HfO2 (Pca21), Sr on Hf's site next to a vacancy of O, in its lowest form at each charge
functional: r²SCAN
remark: the supercell may bias an open shell's anisotropy; not checked against measurements
lowest principal value of the elastic dipole tensor for q = -1, EF = E_VBM (positive = expansive): 10.0 eV
intermediate principal value of the force dipole tensor (elastic dipole, positive for dilation of the crystal) in the -1 charge state, EF at the valence band top: 13.4 eV
P1 in the -1 charge state for EF = Ev (elastic dipole principal values ordered P1 ≥ P2 ≥ P3, positive for dilatation of the crystal): 16.0 eV

Si2CN4 (Aea2, orthorhombic), Ru_Si defect
functional: r2SCAN with HSE06 band edges
remark: the carriers may be the host's own; a charge may not be stable; a further charge may be stable
lowest stable net charge: -3 e

TS4 of Mo-O bond breaking in MoO2(OH)-OMoO2OH (MoO3 cluster model) by the HF2⁻ anion in water, 4 further explicit waters, etchant at 1 mol/L, a path on which the metal first binds the new group; at this point: Mo-O breaks
functional: ωB97M-V/SMD//B3LYP-D4
IAO-derived charge of the molybdenum center: 2.00 e
net atomic charge of the leaving O from IAO population analysis: -0.82 e

one adsorbed Mg atom on an Ag(111) substrate
functional: transition-state theory on RPBE with r2SCAN+rVV10's prefactor
remark: the same calculation in r2SCAN+rVV10 missed its lab check on barriers; only a scale, as the barrier is under 3 kT
hop frequency per pathway in the easiest direction at 25 °C: 5.8e+11 s⁻¹
hop frequency per pathway in the easiest direction at 100 °C: 7.4e+11 s⁻¹
hop frequency per pathway in the easiest direction at 250 °C: 9.9e+11 s⁻¹
hop frequency per pathway in the easiest direction at 400 °C: 1.2e+12 s⁻¹

bare Si(111), with adatoms and rest atoms (2×2), Cl atom (bonded to Si of the surface) of reacted SiH2Cl2 (split into ClH2Si (on Si) and Cl (on Si)), coverage 0.65 per nm²
functional: r2SCAN on r2SCAN+rVV10 geometries
remark: the real surface's full reconstruction is left out; other products may be lower
Bader atomic charge q(Cl) in the electronic ground state: -0.75 e
Bader charge of Cl with the core hole (hole charge included): -0.03 e
gain in QTAIM electron population of the adsorbate due to the core hole (exaggerates the charge transfer): 0.26

Al(CH2CHCH2)I2(ads) → AlI2(ads) + CH2CHCH2(ads) on NiAl(100) with Al termination
functional: optB88-vdW//rev-vdW-DF2
remark: the same calculation in rev-vdW-DF2 missed its lab check
reaction barrier measured from the adsorbed reactant: 0.44 eV
ETS − E(gas-phase reactant): -3.39 eV

InGaZnO4 (amorphous, low density, 4.75 g/cm³), O atom (neighbours Ga at 1.84 Å (which has 4 O), In at 2.12 Å (5 O), In at 2.12 Å (5 O)), no defects, quench #5, broadening = 1 eV, energy calibrated to expt. ZnO peak
functional: r2SCAN with a full core hole
remark: not checked against measurements; a learned potential made the glass
O K-edge XAS peak cross-section (1st of 2 peaks): 0.68 Mb
absolute height of the 2nd of 2 peaks in the oxygen K-edge absorption spectrum: 1.80 Mb

clean hexagonal La2O3(0001) after uptake of 11.6 HCl/nm², surface unit cell of 1.20 nm²
functional: r2SCAN+rVV10
remark: a rebuilt layer, which a real surface needn't reach; from a provisional projection
avg. ICOHP (La–O back bonds, intact), before modification, surface La binding 2 added Cl: -3.48 eV
average La-O back-bond ICOHP after surface modification (unbroken bonds, surface La with 2 added Cl): -3.90 eV

zincblende Si0.5Ge0.5, P_Ge–P_Si, an ordered alloy, charge +1, spin 1/2, about C3v symmetry, nucleus: Si with 4 Ge at 2.39 to 2.40 Å, 3.87 Å from the atom with the most spin, mean of 3 alike
functional: HSE
remark: rough, as it's sensitive to the k-mesh; the isotropic part lacks core polarization
smallest-magnitude principal value of the ²⁹Si hyperfine tensor: -18.5 MHz
²⁹Si principal hyperfine coupling constant (intermediate in magnitude): -19.4 MHz
largest-magnitude principal value of the ²⁹Si hyperfine tensor: -24.0 MHz

shorted capacitor of polar (Pca21) Hf0.5Zr0.5O2 (001) on Ti-ended TiN(111) and under RuAl(110), 8 cation planes thick, ordered alloy, rock-salt TiN and CsCl-type RuAl strained to fit the film, abrupt single-domain model, polarization counted from cubic fluorite, polarized toward the top interface
functional: LDA on r2SCAN+rVV10 geometries
remark: not checked against measurements
electric field across the film thickness (negative when opposing the polarisation): 4.2 MV/cm

clean bixbyite In2O3(111) surface, surface In atom (bonded to 5 O, and to F of the adsorbate; 0.8 Å below the adsorbate-free surface's top heavy atom; one of 2 alike) beside reacted HF (split into F (on In) and H (on O)), coverage = 0.56/nm2
functional: PBEsol ΔSCF on r2SCAN+rVV10 geometries
remark: its lab check passed, but had no case like this; its calibration, in a metal, may not carry over; other products may be lower
In 3d5/2 BE (vs. E_vac of the adsorbate-free surface, one-point calibration to experiment): 449.50 eV

α-quartz SiO2, Mg_Si–Sn_Si, charge -1, spin 1/2, about C1 symmetry, nucleus: Si with 4 O at 1.60 to 1.63 Å, 3.37 Å from the atom with the most spin
functional: DD-PBE0 on HSE06 geometries
remark: HSE06, which gave the structure, may spread the hole too far
site spin magnetisation (Voronoi-cell integration): 0.002 electrons

theta-Al2O3, Mn_i defect, minimum-energy geometry along the jump path
functional: HSE
remark: not checked against measurements
Ω_rel for q = +2 with EF at the valence-band maximum: 16.5 Å^3
relaxation volume of the defect with charge +2, electron chemical potential at the CBM: 31.0 Å^3

one adsorbed Os atom on an Au(111) substrate
functional: transition-state theory on RPBE with r2SCAN+rVV10's prefactor
remark: the same calculation in r2SCAN+rVV10 missed its lab check on barriers; only a scale, as the barrier is under 3 kT
hop frequency per pathway in the easiest direction at 100 °C: 1.2e+11 s⁻¹
hop frequency per pathway in the easiest direction at 250 °C: 2.8e+11 s⁻¹
hop frequency per pathway in the easiest direction at 400 °C: 4.4e+11 s⁻¹

amorphous oxide of In and Zn in the atomic ratio 1:2, O atom (bonded to 1 In and 3 Zn; 3.37 Å from the defect) at an O vacancy (charge 0; the missing O was bonded to 1 In and 3 Zn; nearest metals Zn at 1.7 Å, In at 2.4 Å, Zn at 2.4 Å, Zn at 2.7 Å and Zn at 3.0 Å)
functional: HSE06 on r2SCAN geometries
remark: such values missed their lab check; a learned potential made the glass
NQCC C_Q for ¹⁷O: -2.09 MHz

amorphous oxide of In and Zn in the atomic ratio 2:1, O atom (bonded to 3 In; to 3 In and 1 Zn without the defect; 3.60 Å from the defect) at two interstitial H from a split H2 (charge 0; as one H on metal and a hydroxyl; the metals nearest to either H are Zn at 1.6 Å, Zn at 1.7 Å, In at 2.6 Å, Zn at 2.6 Å and In at 2.6 Å)
functional: r²SCAN
remark: not checked against measurements; a learned potential made the glass; with the core hole its sign may differ
initial-state chemical shift of the O 1s binding energy from its mean in the defect-free film: 0.15 eV
initial-state contribution to the O 1s binding energy shift, referenced to the same atom with no defect present: -0.34 eV

AuAl2 (Fm-3m, cubic), scandium diffusion by exchange with a vacancy, replacing aluminum, with an aluminum-site vacancy as its partner
functional: PBEsol on r2SCAN geometries
remark: not checked against measurements
solute–vacancy binding enthalpy at 0 K (positive when the pair is bound): 0.13 eV

the gas-phase ligand exchange PtCl2(CO)2 + Ga(CH3)3 → Pt(CH3)Cl(CO)2 + Ga(CH3)2Cl
functional: CCSD(T)//ωB97X-D3(BJ)
remark: not checked against measurements
ΔHr(T = 298 K): -88.4 kJ mol⁻¹

H_i in the interfacial region of HfSiO4 on Si(001), lower Si(001)/HfSiO4 interface 2, 7.9 Å into the Si, charge +1 bonded to 2 Si, charge -1 bonded to 1 Si
functional: HSE
remark: one site in one model; this method missed its lab check
trap energy ET − EV for the +1/-1 transition, referenced to the Si valence band: 0.78 eV
Ec − E(+1/-1), Si: 0.35 eV
+1/-1 trap level above the valence band edge of amorphous HfSiO4: 4.03 eV
EC − Et (+1/-1, a-HfSiO4): 1.87 eV

Ir(CH2CHCH2)(CO)3 adsorbed on Ir(100)
functional: optB88-vdW//rev-vdW-DF2
remark: the same calculation in rev-vdW-DF2 missed its lab check on binding energies
G_ads (harmonic), 10 Pa, 200 °C: -3.44 eV
G_ads (harmonic), 10 Pa, 300 °C: -3.12 eV
G_ads (harmonic), 10 Pa, 400 °C: -2.80 eV

aqueous conversion of [Ti(C6H6O7)(OH)(H2O)2] (distorted octahedral, doublet, ligand bound by 1 alcohol OH and 2 carboxyl O, protonated at carboxyl O and coordinated alcohol O) to [Ti(C6H5O7)(H2O)3] (octahedral, doublet, ligand bound by 1 alcohol O and 2 carboxyl O, protonated at carboxyl O), balanced by liquid water; ligand, in any protonation state: citrate
functional: r2SCAN-D4/SMD//B3LYP-D4 with no outer waters
remark: not checked against measurements
standard Gibbs free energy change at 25 °C: -2.0 kJ mol⁻¹

the aqueous cleavage of the Si-Br bond of Si(SiH3)3-Br (a cluster model of silicon after a halogen's etch) by acid hydrolysis with H3O⁺, 4 further explicit waters, etchant at 1 mol/L, associative path
functional: LC-ωPBE-D3(BJ)/SMD//B3LYP-D4
remark: this method missed its lab check; the change with temperature is unreliable; rough, as its top isn't a saddle; probably too high, as the hydronium must stay beside the bond
per-bond log10 TST rate (rate in s⁻¹) for 1 M etchant at T = 80 °C: 4.1
per-bond log10 TST rate (rate in s⁻¹) for 1 M etchant at T = 160 °C: 3.9

aqueous oxidation of the Si-P bond of SiH2(OH)-PH2 (a cluster model of phosphorus-doped silicon) by H2O2 with HF, stepwise oxidation mechanism, with 3 additional explicit waters, etchant as a preformed complex at 1 M
functional: ωB97M-V/C-PCM//B3LYP-D4
remark: this method missed its lab check; the change with temperature is unreliable
lg(k/s⁻¹) per bond from Eyring theory at 80 °C and c(preassociated etchant) = 1 mol/L: -2.3

amorphous gallium zinc oxide (1:1 Ga:Zn) with one O replaced by F, O site with bonds to Ga (1.85, 1.89 Å) and Zn (1.97 Å) before defect formation, εF at the CBM, μ = ½E(F2) and ½E(O2)
functional: r²SCAN
remark: a learned potential made the glass; not checked against measurements; one site in one model; includes a lasting rearrangement of the glass
formation energy in charge state -1: 0.33 eV